Computed values

O elimination from adsorbed RhO(chd), giving Rh(chd)* and O*, on Rh(100), chd: 1,3-cyclohexadiene; rev-vdW-DF2 (remark: this method missed its lab check); activation barrier relative to the adsorbed reactant 0.21 eV
loss of one H atom from adsorbed Ir(CH₂CHCH₂)₃ to the Ir(111) surface, leaving Ir(CH₂CHCH₂)₂(CH₂CCH₂)* and H*, at a CH₂CHCH₂ precoverage of 1.9 per nm², 1.61 nm² cell; optB88-vdW//rev-vdW-DF2 (remark: the same calculation in rev-vdW-DF2 missed its lab check on clean surfaces' barriers); activation barrier relative to the adsorbed reactant 0.50 eV
reaction Ru(cyclo[C(CHCH3)CHCHCHCH])(dmpd)* → Ru(dmpd)* + cyclo[C(CHCH3)CHCHCHCH]* on Ru(0001), dmpd: 2,4-dimethylpentadienyl; rev-vdW-DF2 (remark: this method missed its lab check; an adsorbate's ring lies on the surface, and has nearly left its metal); activation barrier relative to the adsorbed reactant 0.66 eV
MoO₂Br₂(ads) → MoO₂Br(ads) + Br(ads) on Mo(110) at an Al precoverage of 14.3 nm⁻², 1.12 nm² cell; optB88-vdW//rev-vdW-DF2 (remark: the same calculation in rev-vdW-DF2 missed its lab check on clean surfaces' barriers; an adsorbed state may be short-lived; it may split as it lands); activation barrier relative to the adsorbed reactant 0.17 eV
decomposition of CH₃NC(CH₃)N* into CH₃CNCH₃* and N* over Ni/Si-terminated NiSi(010) (lattice constants ordered b < a < c); optB88-vdW//rev-vdW-DF2 (remark: the same calculation in rev-vdW-DF2 missed its lab check); activation barrier relative to the adsorbed reactant 0.99 eV